First-principles data

CuAu-I ordered In0.5Ga0.5As, Au(Ga), ordered alloy, ground-state structure in each charge state by r2SCAN (remark: the spin is unsure; not checked against measurements) → (-1/0) charge transition level above the VBM 0.23 eV, pressure coefficient of ε(0/-1) − EV 6 meV/GPa, d(EC − ET)/dp, 0/-1 level 90 meV/GPa
Zr on Mo's site beside a vacancy of Te in free-standing monolayer 2H-MoTe2 by dielectric-dependent range-separated hybrid r²SCAN (remark: a charge is only barely stable; such values missed their lab check) → (0/+1) charge transition level above the VBM 0.13 eV, (0/+1) charge transition level below the CBM 1.78 eV, defect level ε(+1/0) with respect to the vacuum level -5.27 eV
bixbyite In2O3 (#206), N(O) by HSE06 (remark: an unsure finite-size correction; the host's gap may be too narrow; not checked against measurements) → (+3/+5) charge transition level above the VBM 0.78 eV, (+3/+5) charge transition level below the CBM 1.82 eV
zinc-blende AlAs (F-43m), Al on As's site, net spin 0 μB at charge +4 and 1 μB at charge +3 by HISS (remark: one charge is never the lowest (negative U); this method missed its lab check) → (+3/+4) charge transition level above the VBM 0.34 eV, (+3/+4) charge transition level below the CBM 2.03 eV